First-principles data

We ran HSE06 on a nearest-neighbor N(O)–Cu(Zn) pair in B4 ZnO (charge 0, spin 1, about C1 symmetry, nucleus: O with 4 Zn at 1.98 to 1.99 Å, 3.75 Å from the atom with the most spin) and found that its ¹⁷O A-tensor eigenvalue of smallest magnitude is -1.14 MHz, its principal component of A(¹⁷O) with the second-largest magnitude is -1.18 MHz, its largest-magnitude principal value of the ¹⁷O hyperfine tensor is -9.57 MHz and its core spin-polarisation contribution to A_iso(¹⁷O) is 2.25 MHz.

When the point defect Fe(Ga) in InGaZnO4 (indium gallium zinc oxide) in P2/m, #10 (Ga and Zn ordered in rows, charge 0, spin 5/2, about Cs symmetry, nucleus: O with 1 Ga at 1.88 Å, 1 Fe at 1.92 Å and 1 Zn at 1.99 Å, 1.92 Å from the atom with the most spin, mean of 2 alike) is calculated with HSE06, the ¹⁷O A-tensor eigenvalue of smallest magnitude is -9.88 MHz, the principal component of A(¹⁷O) with the second-largest magnitude is -10.7 MHz, the largest-magnitude principal value of the ¹⁷O hyperfine tensor is -16.7 MHz and the core spin-polarisation contribution to A_iso(¹⁷O) is 3.74 MHz.